Task: estimate the r2SCAN+rVV10 result for the etch step CF3I(g) → CF3 (on 1 Hf and 1 O) + I (on 1 Hf) (CF3I breaking its C-I bond) on bare amorphous HfO2 surface (1.19 nm² surface cell) (remark: one patch of a glass that a learned potential made).
Answer: Bader charge of the reacting O atom in the activated complex -1.25 e, Bader charge of the reacting Hf atom in the activated complex 2.62 e, Bader charge of the reacting C atom in the activated complex 2.29 e and Bader charge of the reacting I atom in the activated complex -0.37 e

Q: What does r2SCAN+rVV10 give for the reaction O-H* + Ru(EtCp)2 → O-Ru(EtCp)* + EtCpH (Ru(EtCp)2 = bis(ethylcyclopentadienyl)ruthenium) at a full inhibitor layer of trimethoxy(phenyl)silane (bound by SiPh(OMe)3 + H* → SiC8H11O2* + CH4O; 2.1 per nm²) on amorphous SiO2 with 4.1 OH per nm² (1.45 nm² cell) (remark: one patch of a glass that a learned potential made; the slab has a lower form)?
A: The qB(reacting O, TS) from Bader charge analysis is -1.44 e, the qB(reacting H, TS) from Bader charge analysis is 0.46 e, the qB(reacting Ru, TS) from Bader charge analysis is 0.79 e and the qB(reacting C, TS) from Bader charge analysis is -0.19 e.

Task: estimate the r2SCAN+rVV10 result for the reaction O-H* + MoCl5 → O-MoCl4* + HCl at a full inhibitor layer of HCOOH (bound by HCOOH + OH* → CHO2* + H2O; 4.5 per nm²), less one molecule per cell, on amorphous Al2O3 with 7.2 OH per nm² (1.11 nm² cell) (remark: one patch of a glass that a learned potential made; the slab has a lower form).
Answer: qB(reacting O, TS) from Bader charge analysis -1.27 e, qB(reacting H, TS) from Bader charge analysis 0.51 e, qB(reacting Mo, TS) from Bader charge analysis 2.19 e and qB(reacting Cl, TS) from Bader charge analysis -0.48 e

Task: estimate the r2SCAN+rVV10 result for the reaction MoCl5 → MoCl4* + Cl* at a full inhibitor layer of aniline (bound by aniline + OH* → C6H6N* + H2O; 2.7 per nm²), less one molecule per cell, on a-TiO2 with a surface OH coverage of 4.1 per nm² (1.46 nm² supercell) (remark: one patch of a glass that a learned potential made).
Answer: qB(reacting O, TS) from Bader charge analysis -1.16 e, qB(reacting Ti, TS) from Bader charge analysis 2.26 e, qB(reacting Mo, TS) from Bader charge analysis 2.07 e and qB(reacting Cl, TS) from Bader charge analysis -0.53 e

Q: What does r2SCAN+rVV10 give for the reaction Ru(CO)3(tmm·H)* + H2 → RuH(CO)3(tmm·H)* + H* (with that H on an atom that held the fragment, and then RuC7H8O3 leaves to the gas) on amorphous Ta2O5 surface with 4.7 OH groups per nm² after Ru(tmm)(CO)3 reacts with O-H* to form O-Ru(CO)3(tmm·H)* (1.27 nm² supercell) (remark: one patch of a glass that a learned potential made; the slab has a lower form)?
A: The qB(reacting O, TS) from Bader charge analysis is -1.23 e and the qB(reacting Ru, TS) from Bader charge analysis is 0.98 e.

Task: estimate the r2SCAN+rVV10 result for the reaction O-H* + AlMe3 → O-AlMe2* + CH4 (first ligand exchange) on OH-terminated amorphous InGaZnO4 (6.9 OH/nm²) (1.16 nm² surface cell) (remark: one patch of a glass that a learned potential made).
Answer: net charge of the reacting O atom from Bader analysis of the transition state -1.26 e, net charge of the reacting H atom from Bader analysis of the transition state 0.45 e, net charge of the reacting Al atom from Bader analysis of the transition state 2.44 e and net charge of the reacting C atom from Bader analysis of the transition state -0.62 e

Task: estimate the r2SCAN+rVV10 result for the reaction O-H* + HfCl4 → O-HfCl3* + HCl at a full inhibitor layer of acetylacetone (enol) (bound by Hacac + OH* → C5H7O2* + H2O; 2.8 per nm²) on Cu2O(100) with 5.6 bridging OH/nm² (model of native copper oxide) (1.43 nm² supercell).
Answer: qB(reacting O, TS) from Bader charge analysis -1.24 e, qB(reacting H, TS) from Bader charge analysis 0.38 e, qB(reacting Hf, TS) from Bader charge analysis 2.56 e and qB(reacting Cl, TS) from Bader charge analysis -0.40 e

Q: What does r2SCAN+rVV10 give for the reaction O-H* + TiCl4 → O-TiCl3* + HCl (first ligand exchange) on hydroxylated m-ZrO2(-111) with 4.5 bridging OH groups per nm² (1.33 nm² surface cell)?
A: The net charge of the reacting O atom from Bader analysis of the transition state is -1.19 e, the net charge of the reacting H atom from Bader analysis of the transition state is 0.60 e, the net charge of the reacting Ti atom from Bader analysis of the transition state is 2.17 e and the net charge of the reacting Cl atom from Bader analysis of the transition state is -0.68 e.

Task: estimate the r2SCAN+rVV10 result for the etch step *Mg + *OH + HCl(g) → *Mg-Cl + H2O(g) (HCl turning OH into H2O) on hydroxylated MgO(111), with 13.1 bridging OH per nm² (0.91 nm² cell) (remark: the saddle covers only a later part of the step; the saddle may be that of another motion; charges from the smooth valence density).
Answer: Bader charge QB (reacting O, TS) -1.31 e, Bader charge QB (reacting Cl, TS) -0.80 e and Bader charge QB (reacting H, TS) 0.65 e